r2SCAN with HSE06 band edges gives a nitrogen-on-selenium substitution (N_Se) in defect chalcopyrite HgAl2Se4 (No. 82) (remark: further charges may be stable) a number of unpaired spins in charge state 0 of 1 and a number of unpaired spins in charge state -1 of 0.00. r2SCAN with HSE06 band edges predicts that a nitrogen-on-oxygen substitution (N_O) in Y6SeO12 (No. 148) (on the 18f position with (x, y, z) = (0.04, 0.18, 0.89)) has a number of unpaired spins in charge state +1 of 2, a number of unpaired spins in charge state 0 of 1 and a number of unpaired spins in charge state -1 of 0.00. r2SCAN+rVV10 with HSE06 band edges gives a chromium-on-antimony substitution (Cr_Sb) in RbSbS2 (No. 2) (atomic position 2i: 0.28, 0.99, 0.59) (remark: further charges may be stable) a number of unpaired spins in charge state +1 of 2, a number of unpaired spins in charge state 0 of 3 and a number of unpaired spins in charge state -1 of 4. r2SCAN with HSE06 band edges gives a chlorine-on-oxygen substitution (Cl_O) in CsNO2 (cesium nitrite) (No. 152) (remark: further charges may be stable) a number of unpaired spins in charge state +1 of 0.00 and a number of unpaired spins in charge state 0 of 1. r2SCAN with HSE06 band edges predicts that hydrogen in an interstitial position (H_i) in RbTiO(PO4) (rubidium titanyl phosphate) (No. 33) has a number of unpaired spins in charge state +1 of 0.00 and a number of unpaired spins in charge state 0 of 1. r2SCAN with HSE06 band edges gives Mg on Al's site in Cu2InAlSe4 (I-4) a number of unpaired spins in charge state 0 of 1 and a number of unpaired spins in charge state -1 of 0.00. r2SCAN with HSE06 band edges gives a boron-on-silicon substitution (B_Si) in SiC (silicon carbide) (No. 186) (2b site (1/3, 2/3, 0.06)) (remark: further charges may be stable) a number of unpaired spins in charge state 0 of 1 and a number of unpaired spins in charge state -1 of 0.00. r2SCAN with HSE06 band edges gives an iron-on-lithium substitution (Fe_Li) in Li2W2O7 (lithium ditungstate) (No. 2) (atomic position 2i: 0.14, 0.5, 0.77) (remark: further charges may be stable) a number of unpaired spins in charge state +3 of 4, a number of unpaired spins in charge state +2 of 5, a number of unpaired spins in charge state +1 of 4 and a number of unpaired spins in charge state 0 of 3. r2SCAN with HSE06 band edges gives a sulfur antisite on the mercury site (S_Hg) in ordered Mg0.75Hg0.25S (No. 215) a number of unpaired spins in charge state +2 of 0.00, a number of unpaired spins in charge state +1 of 1, a number of unpaired spins in charge state 0 of 0.00, a number of unpaired spins in charge state -1 of 1 and a number of unpaired spins in charge state -2 of 0.00. r2SCAN+rVV10 with HSE06 band edges predicts that a phosphorus vacancy defect (Vac_P) in Ba2CaAl2P4 (No. 12) (atomic position 4i: 0.47, 0, 0.25) (remark: further charges may be stable) has a number of unpaired spins in charge state +2 of 1 and a number of unpaired spins in charge state +1 of 0.00. r2SCAN+rVV10 with HSE06 band edges gives a tin-on-bismuth substitution (Sn_Bi) in Cs3Bi2Br9 (cesium bismuth bromide) (No. 164) a number of unpaired spins in charge state +1 of 0.00, a number of unpaired spins in charge state 0 of 1 and a number of unpaired spins in charge state -1 of 0.00. r2SCAN with HSE06 band edges gives a tantalum vacancy defect (Vac_Ta) in AgTaO3 (silver tantalate) (No. 167) (remark: further charges may be stable) a number of unpaired spins in charge state +3 of 4, a number of unpaired spins in charge state -3 of 2 and a number of unpaired spins in charge state -5 of 0.00. r2SCAN with HSE06 band edges predicts that a magnesium-on-indium substitution (Mg_In) in ScIn(BO3)2 (No. 148) (remark: further charges may be stable) has a number of unpaired spins in charge state 0 of 1 and a number of unpaired spins in charge state -1 of 0.00. r2SCAN with HSE06 band edges predicts that a germanium self-interstitial (Ge_i) in gamma-calcium orthogermanate (remark: further charges may be stable) has a number of unpaired spins in charge state +4 of 0.00, a number of unpaired spins in charge state +2 of 0.00, a number of unpaired spins in charge state +1 of 1 and a number of unpaired spins in charge state 0 of 0.00. r2SCAN with HSE06 band edges predicts that P on Si's site in Zr3SiO8 (I-42m) (remark: further charges may be stable) has a number of unpaired spins in charge state +1 of 0.00 and a number of unpaired spins in charge state 0 of 1. r2SCAN with HSE06 band edges predicts that a boron self-interstitial (B_i) in K3B6O10Br (No. 160) has a number of unpaired spins in charge state +3 of 0.00, a number of unpaired spins in charge state +1 of 0.00, a number of unpaired spins in charge state 0 of 1, a number of unpaired spins in charge state -1 of 0.00 and a number of unpaired spins in charge state -2 of 1.